First-principles data

Cs3KLi4O4 [P1] / GGA-PBEsol / cell volume per atom 25 Å^3/atom
CdCl6Cs2Sr [Fm-3m], (110) in-plane biaxial strain of +1.6% / DD-PBE0 / theoretical band gap 7.3 eV